DFT results

Within r2SCAN+rVV10, Bi2Ca4Sb [I-42d, tetragonal] is found to have an imaginary part of the interband dielectric function at 3 eV of 12 and an imaginary part of the interband dielectric function at 5 eV of 8.7.
Fe6CoNi [R-3m] was studied in r2SCAN meta-GGA, where its imaginary part of the interband dielectric function at 0.5 eV equals 23, its imaginary part of the interband dielectric function at 0.75 eV equals 37, its imaginary part of the interband dielectric function at 1 eV equals 51, its imaginary part of the interband dielectric function at 1.25 eV equals 30, its imaginary part of the interband dielectric function at 1.5 eV equals 24 and its imaginary part of the interband dielectric function at 2 eV equals 21.
Within r2SCAN meta-GGA, LaP4Y3 [Cmmm, orthorhombic] is found to have an imaginary part of the interband dielectric function at 0.5 eV of 0.68, an imaginary part of the interband dielectric function at 0.75 eV of 6.0, an imaginary part of the interband dielectric function at 1 eV of 9.6, an imaginary part of the interband dielectric function at 1.25 eV of 9.5, an imaginary part of the interband dielectric function at 1.5 eV of 9.6 and an imaginary part of the interband dielectric function at 2 eV of 9.3.
InRhZr [P-62m, hexagonal] was studied in r2SCAN meta-GGA, where its imaginary part of the interband dielectric function at 3 eV equals 17 and its imaginary part of the interband dielectric function at 5 eV equals 9.3.
Within r2SCAN meta-GGA, Al5LaPt [P4/mmm, tetragonal] is found to have an imaginary part of the interband dielectric function at 3 eV of 19 and an imaginary part of the interband dielectric function at 5 eV of 7.3.
MgNbZn6 [P4/mmm] was studied in r2SCAN meta-GGA, where its imaginary part of the interband dielectric function at 0.5 eV equals 64, its imaginary part of the interband dielectric function at 0.75 eV equals 50, its imaginary part of the interband dielectric function at 1 eV equals 25, its imaginary part of the interband dielectric function at 1.25 eV equals 28, its imaginary part of the interband dielectric function at 1.5 eV equals 35 and its imaginary part of the interband dielectric function at 2 eV equals 28.
Within r2SCAN meta-GGA, BaCu5P3 [Cmcm] is found to have an imaginary part of the interband dielectric function at 0.5 eV of 37, an imaginary part of the interband dielectric function at 0.75 eV of 31, an imaginary part of the interband dielectric function at 1 eV of 17, an imaginary part of the interband dielectric function at 1.25 eV of 11, an imaginary part of the interband dielectric function at 1.5 eV of 7.8 and an imaginary part of the interband dielectric function at 2 eV of 9.5.
Within r2SCAN meta-GGA, B2ReTi2 [P4/mbm, tetragonal] is found to have an imaginary part of the interband dielectric function at 0.5 eV of 41, an imaginary part of the interband dielectric function at 0.75 eV of 29, an imaginary part of the interband dielectric function at 1 eV of 24, an imaginary part of the interband dielectric function at 1.25 eV of 28, an imaginary part of the interband dielectric function at 1.5 eV of 25 and an imaginary part of the interband dielectric function at 2 eV of 20.
Within r2SCAN meta-GGA, Ag6SbSn [Pmm2, orthorhombic] is found to have an imaginary part of the interband dielectric function at 0.5 eV of 65, an imaginary part of the interband dielectric function at 0.75 eV of 44, an imaginary part of the interband dielectric function at 1 eV of 29, an imaginary part of the interband dielectric function at 1.25 eV of 27, an imaginary part of the interband dielectric function at 1.5 eV of 30 and an imaginary part of the interband dielectric function at 2 eV of 30.
B2Fe5SiTa2 [P4/mbm, tetragonal] was studied in r2SCAN meta-GGA, where its imaginary part of the interband dielectric function at 0.5 eV equals 10, its imaginary part of the interband dielectric function at 0.75 eV equals 14, its imaginary part of the interband dielectric function at 1 eV equals 21, its imaginary part of the interband dielectric function at 1.25 eV equals 20, its imaginary part of the interband dielectric function at 1.5 eV equals 23 and its imaginary part of the interband dielectric function at 2 eV equals 23.
Within r2SCAN+rVV10, La2ScTe4Y [P2/m, monoclinic] is found to have an imaginary part of the interband dielectric function at 0.5 eV of 16, an imaginary part of the interband dielectric function at 0.75 eV of 5.2, an imaginary part of the interband dielectric function at 1 eV of 3.7, an imaginary part of the interband dielectric function at 1.25 eV of 3.3, an imaginary part of the interband dielectric function at 1.5 eV of 3.1 and an imaginary part of the interband dielectric function at 2 eV of 3.1.
La2Sn3Zn2 [Cmcm, orthorhombic] was studied in r2SCAN meta-GGA, where its imaginary part of the interband dielectric function at 3 eV equals 18 and its imaginary part of the interband dielectric function at 5 eV equals 6.7.
Within r2SCAN meta-GGA, RhSe3Y4 [Cmmm, orthorhombic] is found to have an imaginary part of the interband dielectric function at 0.5 eV of 46, an imaginary part of the interband dielectric function at 0.75 eV of 23, an imaginary part of the interband dielectric function at 1 eV of 9.3, an imaginary part of the interband dielectric function at 1.25 eV of 5.3, an imaginary part of the interband dielectric function at 1.5 eV of 3.8 and an imaginary part of the interband dielectric function at 2 eV of 3.6.
Within r2SCAN meta-GGA, CuPd8Y3 [R3m, rhombohedral] is found to have an imaginary part of the interband dielectric function at 0.5 eV of 80, an imaginary part of the interband dielectric function at 0.75 eV of 63, an imaginary part of the interband dielectric function at 1 eV of 37, an imaginary part of the interband dielectric function at 1.25 eV of 29, an imaginary part of the interband dielectric function at 1.5 eV of 21 and an imaginary part of the interband dielectric function at 2 eV of 22.
Within r2SCAN meta-GGA, Ti2MoFe5B2 [P4/mbm] is found to have an imaginary part of the interband dielectric function at 3 eV of 26 and an imaginary part of the interband dielectric function at 5 eV of 11.
Within r2SCAN meta-GGA, AuRu2Ti3 [P4/mmm, tetragonal] is found to have an imaginary part of the interband dielectric function at 3 eV of 25 and an imaginary part of the interband dielectric function at 5 eV of 12.
CaGaAs [Cmcm] was studied in r2SCAN meta-GGA, where its imaginary part of the interband dielectric function at 0.5 eV equals 2.3, its imaginary part of the interband dielectric function at 0.75 eV equals 2.1, its imaginary part of the interband dielectric function at 1 eV equals 2.0, its imaginary part of the interband dielectric function at 1.25 eV equals 2.1, its imaginary part of the interband dielectric function at 1.5 eV equals 3.4 and its imaginary part of the interband dielectric function at 2 eV equals 5.5.
Within r2SCAN meta-GGA, CuGePt2 [Fmmm, orthorhombic] is found to have an imaginary part of the interband dielectric function at 3 eV of 15 and an imaginary part of the interband dielectric function at 5 eV of 8.6.
Y2Pd3AlSi4 [P-4m2] was studied in r2SCAN meta-GGA, where its imaginary part of the interband dielectric function at 0.5 eV equals 49, its imaginary part of the interband dielectric function at 0.75 eV equals 30, its imaginary part of the interband dielectric function at 1 eV equals 26, its imaginary part of the interband dielectric function at 1.25 eV equals 21, its imaginary part of the interband dielectric function at 1.5 eV equals 15 and its imaginary part of the interband dielectric function at 2 eV equals 17.
Within r2SCAN meta-GGA, Ir4Sr3Zn2 [C2/m, monoclinic] is found to have an imaginary part of the interband dielectric function at 0.5 eV of 42, an imaginary part of the interband dielectric function at 0.75 eV of 31, an imaginary part of the interband dielectric function at 1 eV of 25, an imaginary part of the interband dielectric function at 1.25 eV of 17, an imaginary part of the interband dielectric function at 1.5 eV of 14 and an imaginary part of the interband dielectric function at 2 eV of 16.
Ca3Cu6Ga2 [Im-3m, cubic] was studied in r2SCAN meta-GGA, where its imaginary part of the interband dielectric function at 0.5 eV equals 71, its imaginary part of the interband dielectric function at 0.75 eV equals 39, its imaginary part of the interband dielectric function at 1 eV equals 20, its imaginary part of the interband dielectric function at 1.25 eV equals 19, its imaginary part of the interband dielectric function at 1.5 eV equals 21 and its imaginary part of the interband dielectric function at 2 eV equals 13.
Within r2SCAN meta-GGA, GeP2 [Pa-3] is found to have an imaginary part of the interband dielectric function at 0.5 eV of 23, an imaginary part of the interband dielectric function at 0.75 eV of 23, an imaginary part of the interband dielectric function at 1 eV of 19, an imaginary part of the interband dielectric function at 1.25 eV of 16, an imaginary part of the interband dielectric function at 1.5 eV of 15 and an imaginary part of the interband dielectric function at 2 eV of 23.
Within r2SCAN meta-GGA, Ag8Si [I4/mmm, tetragonal] is found to have an imaginary part of the interband dielectric function at 0.5 eV of 113, an imaginary part of the interband dielectric function at 0.75 eV of 82, an imaginary part of the interband dielectric function at 1 eV of 48, an imaginary part of the interband dielectric function at 1.25 eV of 24, an imaginary part of the interband dielectric function at 1.5 eV of 15 and an imaginary part of the interband dielectric function at 2 eV of 8.2.
Ag5Ga3Sr2 [P-4m2, tetragonal] was studied in r2SCAN meta-GGA, where its imaginary part of the interband dielectric function at 3 eV equals 5.6 and its imaginary part of the interband dielectric function at 5 eV equals 4.8.